At the HSE06 level, Cu4Zn2SiGeSe6Te2 (Pm) (under +3.6% shear between [010] and [100]) shows a theoretical band gap of 0.88 eV.
According to TM, Zr3GaC (Cmcm) has a theoretical band gap of 0.00 eV.
According to HSE06, Ga4N2AsSb (Pmm2) has a volume of 18.4 Å³/atom.
At the r2SCAN+D3(BJ) level, TaW3Se8 (Pmm2) (under biaxial strain of +0.8% in the (010) plane) shows a lattice constant a of 3.366 Å, a lattice constant b of 12.92 Å, a lattice constant c of 5.833 Å, a density of 8.933 g/cm³, a mean distance to the nearest neighbour of 2.544 Å and a shortest distance from W to its first shell of neighbours of 2.537 Å.
At the r²SCAN level, Cs2AlGaC4O12 (P-1) (+1% [100] uniaxial strain) shows a median energy of the optical transitions of 13.16 eV, an energy relative to the unstrained cell of 0.446 meV/atom and a uniaxial stress, positive in tension of 1.270 GPa.
According to r²SCAN, WAs (P4/nmm) (on the lattice of WSi) (remark: doubtful: differences from other cells or methods may come from unequal k-meshes, smearings or other settings) has a shear modulus (Hill average) of 168.2 GPa, a Young's modulus (Hill average) of 432.5 GPa, an elastic constant C11 of 536.1 GPa, an elastic constant C12 of 267.7 GPa, an elastic constant C13 of 219.4 GPa and an elastic constant C33 of 544.6 GPa.
At the LDA level, Ge5Si3C6 (Cm) (+2% biaxial strain in the (001) plane) shows a density of states within about 0.4 eV of the Fermi level of 0.080 states/eV per atom.
According to r²SCAN, GaAl2Sb3 (P3m1) has a lattice constant a of 4.346 Å, a lattice constant c of 21.51 Å, a density of 4.615 g/cm³ and a mean distance to the nearest neighbour of 2.668 Å.
According to r²SCAN, Cu2SnSiP4 (Aem2) has a volume of 19.3 Å³/atom.
According to PBEsol, CrCo2Se4 (C2/m) has a density of states within about 0.2 eV of the Fermi level of 0.738 states/eV per atom, a spin polarisation near the Fermi level of 8.37 % and a largest spin moment on one atom of 1.991 μB.
At the PET-OMat-S (machine-learned potential) level, Sc6P2SbAs3 (Cm) (remark: without LO-TO splitting) shows a highest zone-center phonon frequency of 305 cm-1.
According to r2SCAN+D3(BJ)-ATM, La4PtO8 (Cmmm) (external pressure of 3 GPa) has a theoretical band gap of 2.15 eV.
According to PBEsol, TaIr7 (Fm-3m) has a density of states within about 0.2 eV of the Fermi level of 0.786 states/eV per atom.
According to SevenNet-l3i5 (machine-learned potential), Sn5STe4 (R3m) has an elastic constant C44 of 7.26 GPa, a Poisson's ratio (Hill average) of 0.368, a longitudinal speed of sound in a polycrystal of 2.801 km/s, a transverse speed of sound in a polycrystal of 1.282 km/s and an elastic Debye temperature of 136.3 K.
At the r²SCAN level, Cs2Rb2Ag2PAs (Pm) (remark: doubtful) shows a mean electron effective mass of 0.37 m_e.
At the r²SCAN level, Zn3HgS2Se2 (R3m) shows a mean electron effective mass of 0.12 m_e.